| Compound | Space group | Case | Theory | Remark | Result |
|---|---|---|---|---|---|
| MoN | Pnma | Mo-site Ir (IrMo), chemical potentials bounded by the elemental phases or spontaneous vacancy formation, competing compounds not considered | optB86b-vdW on r2SCAN geometries | not checked against measurements; the perfect host can distort, which makes this less sure | solution energy of Ir under Mo-rich conditions, relative to bulk Ir 3.29 eV; solution energy of Ir under N-rich conditions, relative to bulk Ir 2.22 eV |
| TaN | P-62m | Al on Ta's site, the lowest of the inequivalent sites, rich limits set by the pure elements or spontaneous vacancies, ignoring other compounds | RPBE on r2SCAN geometries | not checked against measurements; may not be converged with the cell's size | solution energy of Al under Ta-rich conditions, relative to bulk Al 1.30 eV; solution energy of Al under N-rich conditions, relative to bulk Al -0.67 eV |
| NiAl | Pm-3m | V on Ni's site, rich limits set by the pure elements or spontaneous vacancies, ignoring other compounds | r²SCAN | not checked against measurements | solution energy of V under Ni-rich conditions, relative to bulk V 1.42 eV; solution energy of V under Al-rich conditions, relative to bulk V 0.36 eV |
| single interstitial Zr atom in a-Cu50Ta50 | - | initially placed in the largest voids and relaxed, averaged over sites | RPBE on r2SCAN geometries | not checked against measurements; a learned potential made the glass | formation energy in the Zr-rich limit (bulk Zr reference) 0.50 eV |
| CoSi | P2_13 | Cl interstitial (Cl_i), ground-state interstitial configuration, 2 Co + 2 Si nearest neighbours of Cl, Si host atoms displaced from ideal positions, μ_Cl from Cl2 gas | RPBE on rescaled r2SCAN geometries | not checked against measurements; the small cell strains the interstitial, raising its energy | solution energy E_sol excluding zero-point energy 8.40 eV; E_sol incl. r2SCAN ZPE 8.46 eV |
| Ni2Al3 | P-3m1 | Bi on Ni's site, rich limits set by the pure elements or spontaneous vacancies, ignoring other compounds | r²SCAN | not checked against measurements | solution energy of Bi under Ni-rich conditions, relative to bulk Bi 4.76 eV; solution energy of Bi under Al-rich conditions, relative to bulk Bi 3.16 eV |
| Al2Pt | Fm-3m | Pt-site Nb (NbPt), chemical potentials bounded by the elemental phases or spontaneous vacancy formation, competing compounds not considered | PBEsol on r2SCAN geometries | not checked against measurements | solution energy of Nb under Pt-rich conditions, relative to bulk Nb 4.69 eV; solution energy of Nb under Al-rich conditions, relative to bulk Nb 2.09 eV |
| an extra Sn atom in amorphous Hf41Si11N48 | - | relaxed from the largest voids, mean over sites | PBEsol on r2SCAN geometries | not checked against measurements; a learned potential made the glass | formation energy in the Sn-rich limit (bulk Sn reference) 1.17 eV |
| Si2Ti | Cmcm | Si-site K (KSi), most stable of the symmetry-inequivalent sites, chemical-potential limits from the pure elements or the onset of spontaneous vacancies, other compounds neglected | RPBE on r2SCAN geometries | not checked against measurements | solution energy of K under Ti-rich conditions, relative to bulk K 4.77 eV; solution energy of K under Si-rich conditions, relative to bulk K 5.46 eV |
| RuTi | Pm-3m | Ru-site Au (AuRu), chemical potentials bounded by the elemental phases or spontaneous vacancy formation, competing compounds not considered | r²SCAN | not checked against measurements | solution energy of Au under Ru-rich conditions, relative to bulk Au 1.76 eV; solution energy of Au under Ti-rich conditions, relative to bulk Au 0.06 eV |
| Ni3Si | Pm-3m | Ni-site Re (ReNi), chemical potentials bounded by the elemental phases or spontaneous vacancy formation, competing compounds not considered | optB86b-vdW on r2SCAN geometries | not checked against measurements | solution energy of Re under Ni-rich conditions, relative to bulk Re 1.62 eV; solution energy of Re under Si-rich conditions, relative to bulk Re 1.02 eV |
| N3Nb4 | I4/mmm | N-site Pt (PtN), most stable of the symmetry-inequivalent sites, chemical-potential limits from the pure elements or the onset of spontaneous vacancies, other compounds neglected | optB86b-vdW on r2SCAN geometries | not checked against measurements | solution energy of Pt under Nb-rich conditions, relative to bulk Pt 3.94 eV; solution energy of Pt under N-rich conditions, relative to bulk Pt 6.62 eV |